Calculated properties

Crystal & Symmetry & System & Functional & Remark & Result \\
\hline
ordered Sn$_{0.5}$Si$_{0.5}$O$_2$ & C2 & +2% uniaxial strain along [100], other dimensions held & PBE & - & energy difference ΔE with respect to the unstrained lattice 0.568 meV per atom; tension-positive uniaxial stress 0.780 GPa \\
SrPbTi$_2$O$_6$ & Pmm2 & +1.2% uniaxial strain along [010] & PBE & - & energy difference ΔE with respect to the unstrained lattice 0.795 meV per atom; tension-positive uniaxial stress 1.372 GPa \\
Hf5C4N & R-3m & +2.4% biaxial strain in the (0001) plane & r²SCAN & doubtful: two programs disagree under PBEsol & energy difference ΔE with respect to the unstrained lattice 24.02 meV per atom \\
GeSi2O6 & C2 & +3% biaxial strain in the (001) plane & rigid-ion Morse (force field) & - & energy difference ΔE with respect to the unstrained lattice 5.437 meV per atom; direction-averaged in-plane stress σ$_{ip}$ (positive for tension) 2.069 GPa \\
ordered Zr$_{0.5}$Ti$_{0.5}$SSe & - & freestanding sheet, +2% uniaxial strain along a shortest lattice vector & r²SCAN & - & energy difference ΔE with respect to the unstrained lattice 3.001 meV per atom; uniaxial stress (tension positive) 1.404 N/m \\
CaAl2HfO6 & Imm2 & -1.2% uniaxial strain along [100] & PET-OMAD-S (machine-learned potential) & - & energy difference ΔE with respect to the unstrained lattice 1.261 meV per atom; tension-positive uniaxial stress -3.435 GPa \\
Ba2LaCu3O7 & Pmmm & +3% biaxial strain in the (001) plane & PET-MAD-S 1.6 (machine-learned potential) & - & energy difference ΔE with respect to the unstrained lattice 19.28 meV per atom; direction-averaged in-plane stress σ$_{ip}$ (positive for tension) 7.176 GPa \\
Sr2MnO4 & I4/mmm & -1% uniaxial strain along [110] & PET-OMat-S (machine-learned potential) & - & energy difference ΔE with respect to the unstrained lattice 0.772 meV per atom; tension-positive uniaxial stress -1.883 GPa \\
ordered CuIn$_{0.5}$Ga$_{0.5}$Se$_2$ & I-4 & +1.5% biaxial strain in the (110) plane, other dimensions held & PET-OMAD-S+D3(BJ) (machine-learned potential) & - & energy difference ΔE with respect to the unstrained lattice 4.805 meV per atom; direction-averaged in-plane stress σ$_{ip}$ (positive for tension) 2.235 GPa \\
AgCoO$_2$ & R-3m & +0.75% uniaxial strain along [0001] & CHGNet 0.3.0+D3(BJ) (machine-learned potential) & - & energy difference ΔE with respect to the unstrained lattice 0.484 meV per atom; tension-positive uniaxial stress 1.689 GPa \\
ordered AlP$_{0.5}$As$_{0.5}$ & P3m1 & -2% biaxial strain in the (0001) plane & LDA & - & energy difference ΔE with respect to the unstrained lattice 9.799 meV per atom; direction-averaged in-plane stress σ$_{ip}$ (positive for tension) -3.803 GPa \\
Na$_2$CoAlO$_4$ & C2/m & -0.8% uniaxial strain along [001] & PBEsol & - & energy difference ΔE with respect to the unstrained lattice 0.612 meV per atom; tension-positive uniaxial stress -2.369 GPa \\
Bi$_2$Te$_3$ & - & freestanding sheet, -1% biaxial strain in its plane & PBE+D3 & - & energy difference ΔE with respect to the unstrained lattice 1.582 meV per atom; avg. in-plane σ$_{2D}$ (tension > 0) -0.762 N/m \\
Sn3GeSi2N8 & Pm & +0.8% biaxial strain in the (010) plane & PBE & - & energy difference ΔE with respect to the unstrained lattice 1.689 meV per atom; direction-averaged in-plane stress σ$_{ip}$ (positive for tension) 2.574 GPa \\
ordered In$_{0.75}$Ga$_{0.25}$Se$_{0.5}$S$_{0.5}$ & P3m1 & +1.5% biaxial strain in the (0001) plane & LDA & - & energy difference ΔE with respect to the unstrained lattice 3.038 meV per atom; direction-averaged in-plane stress σ$_{ip}$ (positive for tension) 1.256 GPa \\
P & - & freestanding sheet, -1.6% biaxial strain in its plane & vdW-DF-C09 & - & energy difference ΔE with respect to the unstrained lattice 5.780 meV per atom; avg. in-plane σ$_{2D}$ (tension > 0) -1.547 N/m \\
Fe$_3$Co$_5$ & Pmm2 & -0.8% biaxial strain in the (010) plane & PET-OMat-S (machine-learned potential) & - & energy difference ΔE with respect to the unstrained lattice 3.244 meV per atom; direction-averaged in-plane stress σ$_{ip}$ (positive for tension) -6.844 GPa \\
LiNbO$_3$ & C2/m & +0.8% uniaxial strain along [100] & PBEsol & - & energy difference ΔE with respect to the unstrained lattice 0.241 meV per atom; tension-positive uniaxial stress 1.214 GPa \\
TiTaAl$_6$ & Cmmm & +3% biaxial strain in the (001) plane, other dimensions held & PET-MAD-S 1.6 (machine-learned potential) & - & energy difference ΔE with respect to the unstrained lattice 24.46 meV per atom; direction-averaged in-plane stress σ$_{ip}$ (positive for tension) 7.832 GPa \\
CaCd$_2$P$_2$ & P-3m1 & +0.8% uniaxial strain along [11-20] & MACE-MPA-0 (machine-learned potential) & - & energy difference ΔE with respect to the unstrained lattice 0.371 meV per atom; tension-positive uniaxial stress 0.644 GPa \\
In6P5As & Cm & +2% uniaxial strain along [001], other dimensions held & PBEsol & - & energy difference ΔE with respect to the unstrained lattice 3.146 meV per atom; tension-positive uniaxial stress 2.230 GPa \\
cubic CsPbCl3 & Pm-3m & +0.8% biaxial strain in the (111) plane & PBEsol & - & energy difference ΔE with respect to the unstrained lattice 0.266 meV per atom; direction-averaged in-plane stress σ$_{ip}$ (positive for tension) 0.183 GPa \\
rock-salt CsF & Fm-3m & +4.5% biaxial strain in the (001) plane & PBEsol & - & energy difference ΔE with respect to the unstrained lattice 13.90 meV per atom; direction-averaged in-plane stress σ$_{ip}$ (positive for tension) 1.804 GPa \\
InGaAlP3 & Imm2 & +2% biaxial strain in the (001) plane & PET-OMAD-S (machine-learned potential) & - & energy difference ΔE with respect to the unstrained lattice 5.591 meV per atom; direction-averaged in-plane stress σ$_{ip}$ (positive for tension) 2.023 GPa \\